{"compound": "the gas-phase reaction MoH2Cp2 + HOSiH2OSiH2OH → MoH(OSiH2OSiH2OH)Cp2 + H2", "system": "second reactant: a molecular model of a pair of neighbouring silanols; surface modeled: silica", "method": "PW6B95-D3(BJ)//ωB97X-D3(BJ)", "remark": "not checked against measurements; a proton relay through the neighboring OH wasn't searched, and can be far lower", "activation enthalpy at 298 K relative to the separated reactants on the singlet surface [kJ mol⁻¹]": 140.0}
{"compound": "InGaZnO4 (R3m) containing 1.4×10²¹ cm⁻³ of W_Ga defects (11.1% of Ga sites)", "system": "crystal with Ga and Zn in separate layers, periodic array of neutral dopants, at the undoped r2SCAN lattice, site symmetry m, no spin-orbit coupling", "method": "r²SCAN", "remark": "not checked against measurements", "theoretical undoped host band gap [eV]": 1.749}
{"compound": "gas-phase reaction GeMe2F2 → GeMe2F + F", "method": "a collision-limit estimate on r2SCAN-D4//PBE0-D3(BJ)", "remark": "not checked against measurements", "upper bound on log10(k∞/s⁻¹) at 200 °C": -43.0, "upper bound on log10(k∞/s⁻¹) at 300 °C": -32.4, "upper bound on log10(k∞/s⁻¹) at 400 °C": -25.0}
{"compound": "an antiparallel bilayer of SnS2 midway between AbC AcB and AbC BaC stacking", "system": "at -4% biaxial strain, sites lettered from the bottom, anions in capitals", "method": "RPA@PBEsol on r2SCAN+rVV10 geometries", "remark": "not checked against measurements; sensitive to the layer spacing, which this method didn't relax", "relative energy ΔE (reference: AbC AcB stacking) [meV per unit cell]": 11.04}
{"compound": "methylated amorphous SiO2 (a model of SiOCH), with 2.8 Si-CH3 and 1.4 OH per nm², carrying the product of O-H* + Ru(PhEt)(Et-chd) → O-Ru(PhEt)(Et-chd·H)*", "system": "reaction Ru(PhEt)(Et-chd·H)* + H2 → Ru(Et-chd·H)(H2)* + PhEt (with further changes of bonds), 1.45 nm² cell", "method": "ωB97M-V//r2SCAN+rVV10", "remark": "not checked against measurements; a lower path may exist; a structure isn't fully relaxed; an unconfirmed saddle; one patch of a glass that a learned potential made; the saddle may be that of another motion; the slab may have a lower form", "surface reaction barrier starting from the adsorbed state [eV]": 1.31, "transition-state level, with the zero of energy at the separated reactants [eV]": 1.25}
{"compound": "hydroxylated rutile SnO2(110), with 4.7 terminal OH and 4.7 bridging OH per nm²", "system": "band of the bend of OH bonded to Sn (6 modes per cell), 1.3 nm² cell", "method": "GGA-PBEsol", "remark": "not checked against measurements; rough, from few k-points", "IR intensity per cell summed over both in-plane directions [km/mol]": 530}
{"compound": "Al(NMe2)3 adsorbed on bare RuAl(110)", "system": "coverage 1.00 per nm², intact", "method": "r2SCAN+rVV10", "shortest Al–Al adsorbate–surface bond [angstrom]": 2.73, "d_min(Al_ads-Ru_surf) [angstrom]": 2.64, "d_min(N_ads-Ru_surf) [angstrom]": 2.27, "d_min(H_ads-Ru_surf) [angstrom]": 2.00, "maximum adsorption-induced Al–N bond length change [angstrom]": 0.140, "maximum adsorption-induced C–H bond length change [angstrom]": 0.058}
{"compound": "C16 copper dialuminide", "system": "Li_Cu defect", "method": "r²SCAN", "remark": "not checked against measurements", "relaxation volume ΔV_rel [Å^3]": 1.7, "slope of the defect formation energy versus biaxial strain in the (001) plane (tensile positive) [meV/%]": -30, "slope of defect formation energy vs. axial tensile strain, uniaxial stress in the [100] direction [meV/%]": -9}
{"compound": "the gas-phase dissociation GeCl(NH2)2 → GeCl(NH2) + NH2", "method": "PBE0-D3(BJ)//ωB97X-D3(BJ)", "remark": "not checked against measurements", "ΔE_diss(0 K) [eV]": 1.47}
{"compound": "polar orthorhombic (Pca21) Hf0.5Zr0.5O2 with Al on 12.5% of the cation sites and W on 6.25% of the cation sites", "system": "stress-free, one quasi-random Hf13Zr13Al4W2O64 cell, single domain, axis 1 the long one and 3 along the polarization as counted from fluorite", "method": "DFT-LDA", "remark": "not checked against measurements", "d33,f (clamped film, along c) [pm/V]": -6.20}
{"compound": "nitrogen incorporated in place of oxygen in an amorphous InGaZnO4 network quenched at 270 kelvin per picosecond", "system": "at an O site originally bonded to Zn at 1.93 Å, In at 2.06 Å, In at 2.13 Å", "method": "HISS", "remark": "a learned potential made the glass; not checked against measurements, and a related check on crystals missed; one site in one model; includes a lasting rearrangement of the glass", "(+1/-1) CTL below the CBM [eV]": 0.76, "(+1/-1) CTL above the VBM [eV]": 2.61}
{"compound": "Mo/N-terminated β-Mo2N(001) with adsorbed MoO2(NH3)Cl2", "method": "rev-vdW-DF2", "remark": "this method missed its lab check", "ΔE_form, energy zero set by solid Mo and HCl, NH3, H2O and H2 gases [eV]": -7.06}
{"compound": "F_Sc in Al3Sc(111) (Al/Sc-terminated, site depth 0.2 Å)", "system": "F relaxes off the site", "method": "r2SCAN+rVV10 on rescaled rev-vdW-DF2 geometries", "remark": "the same calculation in rev-vdW-DF2 missed its lab check on pure metals", "ΔE for host + HF(g) → host with F replacing one Sc + ½ H2(g) + Sc(s) [eV]": 0.56, "segregation energy relative to the equivalent site 4.9 Å below the surface (negative if this site is favored) [eV]": -1.95}
{"compound": "I-atom loss on electron ionization of gaseous HfOI (products: HfO⁺ + I + 2 e⁻)", "method": "ωB97M-V//ωB97X-D3(BJ)", "remark": "not checked against measurements", "thermodynamic energy threshold E_thr at 0 K [eV]": 10.59}
{"compound": "the reaction Mo(N(CH3)2)2* + O* → Mo(CH3NCH2)(N(CH3)2)* + OH* on Mo(321)", "method": "optB88-vdW//rev-vdW-DF2", "remark": "this method puts whole depositions too far uphill", "reaction energy for separately adsorbed reactants and products [eV]": -0.09}
{"compound": "Mo(NMe2)4 adsorbed on bare RuO2(110)", "system": "coverage 0.85 per nm², intact", "method": "r2SCAN+rVV10", "remark": "the slab's magnetism is unchecked; the slab's magnetism is probably much exaggerated; at best metastable, as a reacted form is lower in r2SCAN+rVV10", "surface deformation energy [eV]": 0.77, "energy cost of distorting the adsorbate from its free geometry to its adsorbed geometry [eV]": 2.42, "interaction energy of the deformed adsorbate and surface [eV]": -7.59, "nonlocal vdW term of the adsorption energy [eV]": -1.31}
{"compound": "Al in place of one Rh atom in the top plane of the Rh(110) surface", "method": "RPBE on rescaled rev-vdW-DF2 geometries", "remark": "the same calculation in rev-vdW-DF2 missed its lab check on pure metals", "formation energy of substitutional Al on the Rh site (referenced to the elemental solids) [eV]": -2.12}
{"compound": "cubic Y2O3", "space_group": "Ia-3", "system": "Ga on Y's site, on the 8a site with 6 O neighbours at a mean 2.28 Å", "method": "r²SCAN", "remark": "this charge state isn't settled", "on-site magnetic moment of Ga in the +3 charge state, integrated over the PAW sphere [Bohr magnetons]": -0.01}
{"compound": "the gas-phase reaction [WO2Cl2]2 → 2 WO2Cl2", "method": "a collision-limit estimate on CCSD(T)//PBE0-D3(BJ)", "remark": "not checked against measurements; at the collision or kT/h limit", "upper bound on log10(k∞/s⁻¹) at 200 °C": 13.0}
{"compound": "β-gallium oxide", "system": "Zn_Ga defect, in its lowest form at each charge", "method": "HSEsol", "remark": "not checked against measurements", "relaxation volume in charge state +1 with the Fermi level at the valence band maximum [Å^3]": 5.8, "defect relaxation volume in charge state +1 at EF = E_CBM [Å^3]": 12.9}
{"compound": "the reaction CCCC* → CCC* + C* on Ni/Si-terminated NiSi(111)", "method": "harmonic transition-state theory on r2SCAN+rVV10//rev-vdW-DF2", "remark": "the same calculation in rev-vdW-DF2 missed its lab check on barriers; the surface itself rearranges; the saddle has no imaginary mode on a rigid slab; the barrier may be too low, as DFT didn't follow the whole path; the barrier may be far too high, as the path may not begin at the reactant's lowest pose", "log10 of the reverse rate constant in s⁻¹ at 300 °C, per site at unit coverages": -3.9}
{"compound": "electron-attachment-induced CO loss from gas-phase CoF(CO) giving CoF⁻", "method": "PBE0-D3(BJ)//ωB97X-D3(BJ)", "remark": "not checked against measurements", "thermodynamic energy threshold E_thr at 0 K [eV]": 0.56}
{"compound": "a-InGaZnO (In:Ga:Zn = 3:1:2)", "system": "Zn atom (bonded to 4 O at 1.90 to 2.07 Å), defect-free, quenched sample 7", "method": "r2SCAN with semicore states", "remark": "such values missed their lab check; a learned potential made the glass", "⁶⁷Zn NMR quadrupolar coupling parameter C_Q [MHz]": 10.7}
{"compound": "CrF2(OH)2(H2O)2⁻ (aq)", "system": "octahedral, quartet", "method": "B3LYP-D4/C-PCM with no outer waters", "highest vibrational wavenumber in the harmonic approximation [cm^-1]": 3822}
{"compound": "sapphire (alumina)", "system": "W_i defect, in its lowest form at each charge", "method": "HSE", "remark": "the supercell may bias an open shell's anisotropy; not checked against measurements", "minimum principal component of the elastic dipole tensor, charge state +1, Fermi level at the valence band maximum (positive for expansion) [eV]": 27.3, "intermediate principal value of the elastic dipole tensor (positive = expansive) for charge state +1, Fermi level at the VBM [eV]": 29.9, "highest principal component of the elastic dipole tensor, P_max (charge state +1, Fermi level at the valence band maximum, positive for expansion of the host) [eV]": 38.1}
{"compound": "wurtzite zinc oxide", "system": "In_Zn–V_O pair, charge +1, atom: O with 3 Zn at 1.99 to 2.00 Å and 1 In at 2.13 Å, 2.1 Å from the defect", "method": "PBEsol ΔSCF on r2SCAN geometries", "remark": "such values missed their lab check", "O 1s core-electron binding energy shift (ΔCEBE) relative to the pristine lattice [eV]": 0.40}
{"compound": "bare TiN(100)", "system": "reaction MoCp2H2 → MoH2(C5H5)* + C5H5* (MoCp2H2 = bis(cyclopentadienyl)dihydridomolybdenum) at a full inhibitor layer of butanethiol (bound by BuSH → C4H9S* + ½ H2; 5.6 per nm²), 1.78 nm² cell", "method": "rev-vdW-DF2//r2SCAN+rVV10", "remark": "not checked against measurements; from a constrained structure, not a true saddle; the inhibitors move aside, over an unknown barrier; the reference layer relaxed to a lower form", "transition-state level, with the zero of energy at the separated reactants [eV]": 7.72, "surface reaction barrier starting from the adsorbed state [eV]": 8.07, "inhibitor-induced shift in transition-state energy (inhibited minus uninhibited surface, each at its best site) [eV]": 9.40}
{"compound": "gas-phase dissociative ionization e⁻ + GeMe3(O2CH) → GeMe2(O2CH)⁺ + CH3 + 2 e⁻", "method": "PBE0-D3(BJ)//ωB97X-D3(BJ)", "remark": "not checked against measurements", "thermodynamic energy threshold E_thr at 0 K [eV]": 9.44}
{"compound": "interstitial H atom close to the interface of HfO2/SiO2 with Si0.75Ge0.25(001) pseudomorphically strained to Si", "system": "6.6 Å into the Si0.75Ge0.25 from interface 4, the lower (001) face of Si0.75Ge0.25 against SiO2, bonded to 2 Si at charge +1, bonded to 1 Si at charge -1", "method": "TASK", "remark": "one site in one model; the same calculation in HSE06 missed its lab check", "effective U for charge state 0 [eV]": -0.29}
{"compound": "gas-phase reaction Ta(CH3)3Cl2 → Ta(CH2)(CH3)Cl2 + CH4", "method": "ωB97M-V//PBE0-D3(BJ)", "remark": "not checked against measurements", "heat of reaction, ΔH, at 298 K [kJ mol⁻¹]": 64.1}
{"compound": "saddle point for the gas-phase MoO2Br2 + BCl3 → MoO2BrCl + BBrCl2 ligand-exchange reaction", "system": "singlet path, step 1 of 2", "method": "ωB97X-D3(BJ)", "Mo–Br distance (bond broken in the reaction) [angstrom]": 2.51, "MBO of the Mo–Br bond that breaks in the reaction": 0.78, "B–Cl distance (bond broken in the reaction) [angstrom]": 1.86, "MBO of the B–Cl bond that breaks in the reaction": 0.95, "Mo–Cl separation for the bond created by the reaction [angstrom]": 2.70, "MBO of the Mo–Cl bond that forms in the reaction": 0.41}
{"compound": "zinc-blende gallium arsenide", "system": "H_As defect, with the pure elements as reservoirs", "method": "rev-vdW-DF2 with HSE06 band edges", "remark": "not checked against measurements", "formation energy with the Fermi level at midgap [eV]": 2.79, "defect charge state q (EF at midgap) [e]": 0.00}